| Crystal | Symmetry | Case | Theory | Remark | Result |
|---|---|---|---|---|---|
| monoclinic ZrTa4C5 | No. 12 | - | PBE | - | a 10.60 Å; b-axis lattice constant 3.194 Å; unit-cell parameter c 7.830 Å |
| tellurium | - | slab model of the (0001) surface, t ≈ 12 Å, outermost Te atoms replaced with Se | r2SCAN+D3(BJ) | doubtful | workfunction 5.99 eV |